Formula & Space group & Functional & Result \\
\hline
Bi2(SO4)(TeO3)2 & C2/c & r²SCAN with spin–orbit coupling & valence spin splitting 0.00 meV; valence spin splitting coefficient α 0.00 eV Å; conduction spin splitting 0.00 meV; conduction spin splitting coefficient α 0.00 eV Å \\
CsAuCl3 & Pm-3m & r²SCAN+rVV10 & shear modulus 17.8 GPa; Young's modulus 47.5 GPa; Poisson ratio 0.33; density 5.44 g/cm³; hydrostatic bulk modulus 46.5 GPa; universal anisotropy index 0.12 \\
Br1 F5 K6 & C2/m, monoclinic & r2SCAN & electron mass (at 11° from [101]) 0.53 m_e; electron mass (across that direction) 0.52 m_e \\
CuAl & Cmcm & r2SCAN & unscreened plasma energy of free electrons 8.19 eV; least unscreened plasma energy over polarisations 6.69 eV; lowest plasmon 16.25 eV; plasmonic quality −ε1/ε2 at 633 nm 0.51; sunlight absorbed by an opaque piece 27 %; daylight through a 10 nm film 23 % \\